compound & space group & system & functional & remark & result \\
\hline
amorphous SiO2 with 4.1 OH per nm² & - & band of the bend of OH bonded to Si (mixed with the Si-O stretch of OH bonded to Si; motion of the slab's own bonds; the higher in wavenumber of 2 such; one mode per cell) at the reacting site before the step O-H* + SiCl4 → O-SiCl3* + HCl, 1.5 nm² cell & r2SCAN+rVV10 & such values missed their lab check in r2SCAN+rVV10; one small patch, and a learned potential made the glass; less sure, as it couples to atoms that were held & harmonic wavenumber 868 cm-1 \\
clean Ru(0001) & - & band of the C-H stretch of CH3 bonded to three Ru (one mode per cell) at the reacting site before the step Me* + H* → CH4 (earlier: CH4 dissociates at a bond to H), cell area 1.0 nm² & r2SCAN+rVV10 & such values missed their lab check in r2SCAN+rVV10 & harmonic wavenumber 2936 cm-1; anharmonic wavenumber (Morse estimate) 2787 cm-1; harmonic wavenumber with D in place of H 2160 cm-1 \\
clean Si(111)-2×2 with adatoms & - & band of the rock of BH2 bonded to Si (one mode per cell) at the reacting site after the step BH3(g) → BH2* + H* (at an adatom and the nearest rest atom (bare Si and bare Si)), cell area 1.5 nm² & r2SCAN+rVV10 & the product may have lower forms & harmonic wavenumber 619 cm-1; harmonic wavenumber with D in place of H 498 cm-1 \\
monoclinic ZrO2 & P21/c & Ta on Zr's site next to interstitial H, charge 0, C1 symmetry, local vibrational mode: the 2nd highest of 3 & HSE06 at r2SCAN's lattice & - & harmonic wavenumber 1263 cm-1 \\
baddeleyite-type hafnium oxide & - & Hf-site Si neighboring Hf-site In (SiHf–InHf), charge -1, C1 symmetry, local vibrational mode: the highest of 2, mainly a stretch of O-Si & PBEsol at r2SCAN's lattice & its lab check passed, but had no case like this & harmonic wavenumber 932 cm-1 \\
α-alumina & R-3c & O-site C (CO), charge -2, C1 symmetry, local vibrational mode: the 2nd highest of 2 & HSE06 at r2SCAN's lattice & its lab check passed, but had no case like this; may lie within the host's longitudinal optical band & harmonic wavenumber 912 cm-1 \\
β-Si3N4 & P63/m & P on Si's site next to Ti on Si's site, charge 0, C1 symmetry, local vibrational mode: the only one, mainly a stretch of N-P & RPBE at r2SCAN's lattice & may lie within the host's longitudinal optical band & harmonic wavenumber 1147 cm-1 \\
amorphous Si2N2O slab bearing 1.7 NH2, 3.4 OH and 3.4 NH per square nanometer of surface & - & band of the Si-O stretch of OH bonded to Si (the lower in wavenumber of 2 such; 2 modes per cell), cell area 1.2 nm² & r2SCAN+rVV10 & such values missed their lab check in r2SCAN+rVV10; one small patch, and a learned potential made the glass & harmonic wavenumber (intensity-weighted mean) 886 cm-1 \\
otherwise hydrogen-terminated Ge(110) surface & - & band of the Ge-H stretch of GeH bonded to three Ge (mixed with the Si-H stretch of SiH bonded to Ge; one mode per cell) at the reacting site after the step SiH3* → SiH* + H2(g) (at two bonded surface atoms (Ge-SiH3 and Ge-H)), cell area 1.4 nm² & r2SCAN+rVV10 & the product may have lower forms & harmonic wavenumber 2087 cm-1; anharmonic wavenumber (Morse estimate) 2007 cm-1; harmonic wavenumber with D in place of H 1493 cm-1 \\
gaseous VS2⁺ & - & triplet, rearranged, cation of: vanadium disulfide & ωB97X-D3(BJ) & - & harmonic wavenumber (mode 1 of 3 in ascending order) 315 cm-1; harmonic wavenumber (mode 2 of 3 in ascending order) 334 cm-1; harmonic wavenumber (mode 3 of 3 in ascending order) 647 cm-1 \\
Si0.5Ge0.5(100)-(2×1) with the single dangling bond of every dimer atom passivated by H & - & band of the bend of GeH bonded to Ge and two Si (2 modes per cell) at the reacting site before the step Si-H* + Hf(NMe2)4 → Si-Hf(NMe2)3* + HNMe2, cell area 1.2 nm² & PBEsol & one random arrangement of the alloy & harmonic wavenumber (intensity-weighted mean) 538 cm-1 \\
AlN(10-10) with NH2 and H coadsorbed one per site on all first-layer Al and N atoms respectively & - & band of the rock of CH3 bonded to C (mixed with the rock of CH2 bonded to C and N; the 3rd highest in wavenumber of 3 such; 2 modes per cell) at the reacting site after the step N-H* + Hf(NEtMe)4 → N-Hf(NEtMe)3* + HNEtMe, cell area 0.9 nm² & rev-vdW-DF2 & the product may have lower forms & harmonic wavenumber (intensity-weighted mean) 767 cm-1 \\